Calculated properties

- zinc at the Σ5 (310)[001] symmetric tilt grain boundary in bcc molybdenum, one solute atom per 0.78 nm²: r2SCAN meta-GGA (remark: this method missed its lab check) E_seg at the most favorable segregation site, relative to a substitutional site in bulk Mo (negative if bound) -0.36 eV
- Mg at the coincidence interface of Mo(110) with O-terminated α-quartz SiO2(0001), substituting for Mo 0.6 Å from the interface plane, one solute atom per 1.19 nm², matched at 17:6 surface cells, rotated by 4.7°, SiO2 strained by -0.9% and -4.3%: r2SCAN meta-GGA (remark: not checked against measurements; an idealized interface, with no sites tried inside the SiO2; the partner has distorted) segregation energy ΔE_seg from a bulk Mo substitutional site (negative if bound) -1.86 eV
- Ni at the coincidence interface of Mo(110) with β-Si3N4(0001), substituting for Mo 1.0 Å from the interface plane, one solute atom per 1.05 nm², matched at 15:2 surface cells, rotated by 19.5°, Si3N4 strained by 3.6% and 1.5%: r2SCAN meta-GGA (remark: not checked against measurements; an idealized interface, with no sites tried inside the Si3N4) segregation energy ΔE_seg from a bulk Mo substitutional site (negative if bound) -0.64 eV
- S at the Mo(110)/TiN(111) coincidence interface with Ti-terminated TiN, substituting on the most compressed Mo site, one solute atom per 0.98 nm², matched at 14:13 surface cells, rotated by 0.8°, TiN strained by 0.2% and -2.7%: r2SCAN meta-GGA (remark: not checked against measurements; an idealized interface, with no sites tried inside the TiN) segregation energy ΔE_seg from a bulk Mo substitutional site (negative if bound) -0.15 eV
- Cu at the coincidence interface of Mo(110) with Al-terminated α-Al2O3(0001), one solute atom per 0.77 nm², matched at 11:4 surface cells, rotated by 7.1°, Al2O3 strained by 2.4% and -3.9%: r2SCAN meta-GGA (remark: not checked against measurements; an idealized interface, with no sites tried inside the Al2O3; the cell's two interfaces act on each other across the thin layer) E_seg at the most favorable segregation site, relative to a substitutional site in bulk Mo (negative if bound) -1.49 eV